Calculated properties

We ran LDA on a (100)-oriented surface of Ga2Zn2K (P4/nmm) (6.7 Å film) and found that its electronic DOS in a window of about ±0.2 eV centered on the Fermi energy is 0.430 states/eV per atom.